Computed values

Formula; Space group; Case; Functional; Remark; Result
first transition state in the aqueous cleavage of the Si-O bond of Si(OSi(OH)3)F2-OSi(OH)3 (a cluster model of SiO2) by OH⁻; -; "3 further explicit waters, etchant at 1 mol/L, associative path; at this point: Si-O forms and H transfer"; B3LYP-D4/C-PCM; -; "Si-O distance (bond to the leaving group) 1.641 Å; magnitude of the imaginary frequency 331 cm-1; Si-O distance (forming bond) 1.971 Å; angle between the forming bond and the bond to the leaving group 88 degrees"
gas-phase dissociative electron attachment e⁻ + SnMe(OH)2 → SnMe(OH)⁻ + OH; -; -; CCSD(T)//ωB97X-D3(BJ); not checked against measurements; thermochemical threshold energy at 0 K 1.80 eV
metathesis reaction TaCl5 + SiH(CH3)3 → TaHCl4 + SiCl(CH3)3 in the gas phase; -; -; PW6B95-D3(BJ)//ωB97X-D3(BJ); not checked against measurements; activation enthalpy at 298 K (from separated reactants, singlet path) 42.1 kJ/mol
dissociative electron attachment to gas-phase Ge(SiH3)4 forming SiH3⁻ and Ge(SiH3)3; -; -; r²SCAN-D4//ωB97X-D3(BJ); not checked against measurements; thermochemical threshold energy at 0 K 1.52 eV
amorphous In-Ga-Zn-O (In:Ga:Zn = 4:2:3); -; "Zn atom (bonded to 4 O; 3.43 Å from the defect) at interstitial H (charge -1; as a hydroxyl; nearest metals Zn at 2.7 Å, Ga at 2.7 Å, Zn at 2.7 Å, In at 2.8 Å and In at 3.0 Å)"; r²SCAN; "such values missed their lab check; a learned potential made the glass; metals trap two of the electrons, and in HSE06 such forms are almost never as stable as charge +1; includes a lasting rearrangement of the glass"; "quadrupole coupling C_Q of ⁶⁷Zn 16.3 MHz; field-gradient asymmetry η 0.73"
non-crystalline TiO2 with 4.1 surface OH groups per square nanometer; -; "reaction O-H* + Hf(NMe2)4 → O-Hf(NMe2)3* + HNMe2 (Hf(NMe2)4 = tetrakis(dimethylamido)hafnium) at a full inhibitor layer of butylphosphonic acid (bound by BuPO3H2 + OH* → PC4H10O3* + H2O; 3.4 per nm²), at a gas pressure of 10 Pa, in a 1.46 nm² simulation cell"; transition-state theory on r²SCAN+rVV10; "not checked against measurements; from a constrained structure, not a true saddle; one patch of a glass that a learned potential made; the final products' energy is unknown; with estimated vibrations"; "log10 of the net rate per site in s⁻¹, ignoring competing reactions (150 °C) -67.0; log10 of the net rate per site in s⁻¹, ignoring competing reactions (250 °C) -55.4; log10 of the net rate per site in s⁻¹, ignoring competing reactions (350 °C) -47.4"
a bilayer of α-In2Se3-type Ga2Se3 (fourfold side down) in AbBcA CbBaC stacking; -; sites lettered from the bottom, anions in capitals; rev-vdW-DF2; "not checked against measurements; rough, as the gap is nearly or fully closed"; "valence band maximum relative to the vacuum above -6.176 eV; conduction band minimum relative to the vacuum above -6.148 eV"
amorphous In-Ga-Zn-O (In:Ga:Zn = 3:1:1); -; "O atom (bonded to 2 In, 1 Ga and 1 Zn; 2.64 Å from the defect) at an O vacancy holding two H (charge +2; as one H on metal and a hydroxyl; the missing O was bonded to 3 In and 1 Ga; nearest metals Ga at 1.7 Å, In at 2.3 Å, In at 2.6 Å, In at 2.9 Å and In at 3.3 Å)"; LAK on r²SCAN geometries; "such values missed their lab check; a learned potential made the glass"; quadrupole coupling C_Q of ¹⁷O 1.13 MHz
amorphous InGaZnO4 of low density (5.24 g/cm³); -; O atom (neighbours Ga at 1.83 Å (which has 4 O), In at 2.09 Å (5 O), In at 2.19 Å (5 O)), defect-free, quenched sample 4; LAK ΔSCF on r²SCAN geometries; "not checked against measurements; a learned potential made the glass"; core-level O 1s binding-energy shift (relative to its element's mean in the defect-free film) -0.06 eV
amorphous In-Ga-Zn oxide (In:Ga:Zn = 4:1:1); -; "O atom (bonded to 2 In, 1 Ga and 1 Zn; 3.65 Å from the defect) at an O vacancy holding one H (charge -1; as H on metal; the missing O was bonded to 3 In and 1 Ga; nearest metals In at 2.2 Å, In at 2.2 Å, Ga at 2.6 Å, In at 2.9 Å and In at 3.0 Å)"; HSE06 on r²SCAN geometries; "such values missed their lab check; a learned potential made the glass; metals trap two of the electrons, and in HSE06 such forms are almost never as stable as charge +1; includes a lasting rearrangement of the glass"; quadrupole coupling C_Q of ¹⁷O 1.89 MHz
wurtzite-structure GaN containing 12.5 at.% magnesium and 12.5 at.% germanium relative to total cations; -; zero stress, one Ga36Mg6Ge6N48 special quasirandom structure (SQS); HSE06; not checked against measurements; "static permittivity perpendicular to c (at fixed strain) 9.38; static permittivity along c (at fixed strain) 10.39"
reaction Ti(N(CH3)2)4* → Ti(CH3NCH2)(N(CH3)2)3* + H* on Si-terminated C49-TiSi2(021) (axes a < c < b); -; -; rev-vdW-DF2; this method missed its lab check; "activation barrier from the adsorbed reactant 1.01 eV; energy of the transition state relative to the gas-phase reactant -0.75 eV"
the reaction CHCHC* → CCHC* + H* on Co(0001); -; -; harmonic transition-state theory on rev-vdW-DF2; this method missed its lab check on barriers; "log10 of the forward rate constant in s⁻¹ (200 °C) 7.7; log10 of the forward rate constant in s⁻¹ (300 °C) 8.6; log10 of the forward rate constant in s⁻¹ (400 °C) 9.3; log10 of the backward rate constant in s⁻¹ (300 °C, per site at unit coverages) 8.8"
chlorinated m-HfO2(-111) with 9.2 Cl/nm²; -; reaction Hf* + 4 Cl* + 2 HNMe2(g) → Hf vacancy + HfCl2(NMe2)2(g) + 2 HCl(g) at a top Hf atom (originally bonded to 4 O and 3 Cl), A = 1.31 nm² per surface cell; ωB97M-V//r²SCAN+rVV10; "r2SCAN+rVV10 missed its lab check on which materials etch; includes the strain of a crowded layer; may include a rearrangement of the surface"; overall reaction energy per atom removed 3.39 eV
gas-phase reaction AlMe2(NHEt) → AlMe2 + NHEt; -; -; ωB97M-V//PBE0-D3(BJ) in PySCF; not checked against measurements; bond dissociation enthalpy at 298 K 432.6 kJ/mol
gaseous CH2ClBr⁺; -; doublet, cation of: bromochloromethane; ωB97X-D3(BJ); -; "Hirshfeld spin population on the Cl atom 0.37; Hirshfeld spin population on the Br atom 0.61"
rutile germanium oxide; -; Mn_Ge, energetically preferred configuration in each charge state; HSE06; "the supercell may bias an open shell's anisotropy; not checked against measurements"; "transition level above the valence band top at a hydrostatic volume change of -1.5% (0/-1) 2.643 eV; transition level above the valence band top at a hydrostatic volume change of +1.5% (0/-1) 2.359 eV; transition level above the valence band top at -2% biaxial strain in the (001) plane (0/-1) 2.849 eV; transition level above the valence band top at +2% biaxial strain in the (001) plane (0/-1) 2.194 eV; transition level above the valence band top at -1% strain under uniaxial stress along [100] (0/-1) 2.549 eV; transition level above the valence band top at +1% strain under uniaxial stress along [100] (0/-1) 2.459 eV"
one Ir atom on free-standing monolayer 1H-MoSe2 with two neighbouring empty Se columns; -; -; RPBE on r²SCAN+rVV10 geometries; the same calculation in r2SCAN+rVV10 missed its lab check; "binding energy (at its deepest site, against the free atom, positive if bound) 5.53 eV; energy relative to the free atom (at the transition state for passing through) -4.97 eV; energy relative to an adatom on the pristine sheet (at its deepest site) -3.34 eV; energy relative to an adatom on the pristine sheet (at the transition state for passing through) -2.78 eV"
HfZrO4; Pc; vacancy of O next to a vacancy of Zr, polar orthorhombic phase, Hf and Zr in alternate (001) planes, charge -3, spin 1/2, on the O site with 1 Hf and 2 Zr at a mean 2.11 Å, about C1 symmetry, nucleus: Zr with 6 O at 2.00 to 2.28 Å, with the most spin; PBEsol on HSE06 geometries; the isotropic part lacks core polarization; axial ⁹¹Zr hyperfine coupling b (A∥ = a + 2b) -13.9 MHz
AlN(10-10), with one NH2 on each top Al and one H on each top N; -; etch step *NH + HBr(g) → Br (held as an anion, near the surface but with no covalent bond to it) + *NH-H (HBr splitting its H-Br bond), A = 0.93 nm² per surface cell; rev-vdW-DF2//r²SCAN+rVV10; "not checked against measurements; other bonds change too"; reaction energy (from the separated reactants to the product) -1.54 eV
an extra Na atom in amorphous Al2SiO5; -; charge +1, mean over cells; r²SCAN; "not checked against measurements; a learned potential made the glass"; barrier to migrate 10 Å from its lowest site 1.60 eV
gas-phase reaction Ti(vinyl)Cl3 → TiCl3 + vinyl; -; -; a collision-limit estimate on r²SCAN-D4//PBE0-D3(BJ); not checked against measurements; "log10 of an upper bound on the high-pressure rate constant in s⁻¹ (200 °C) -9.5; log10 of an upper bound on the high-pressure rate constant in s⁻¹ (300 °C) -4.7; log10 of an upper bound on the high-pressure rate constant in s⁻¹ (400 °C) -1.3"
one Ag atom on free-standing monolayer 1T-ZrS2 with two S vacancies, one in each face and as close as they can be; -; -; r²SCAN+rVV10; "this method missed its lab check; the empty opening is metastable"; "binding energy (at its deepest site, against the free atom, positive if bound) 2.94 eV; energy relative to the free atom (at the transition state for passing through) -1.58 eV; energy relative to bulk Ag (at its deepest site) 0.22 eV; energy relative to bulk Ag (at the transition state for passing through) 1.59 eV; energy relative to an adatom on the pristine sheet (at its deepest site) -1.21 eV; energy relative to an adatom on the pristine sheet (at the transition state for passing through) 0.15 eV"
the reaction Ru(Cp)* → Ru(cyclo[CCHCHCHCH])* + H* on Ru/Si-terminated CsCl-type RuSi(110); -; -; RPBE//rev-vdW-DF2; -; activation barrier from the adsorbed reactant 1.73 eV